Calculations on wurtzite InP (shear strain of +4.5% between the [112̄0] and [0001] directions) with r²SCAN yield an energy difference ΔE with respect to the unstrained lattice of 4.581 meV atom⁻¹ and a shear stress component of 1.264 GPa.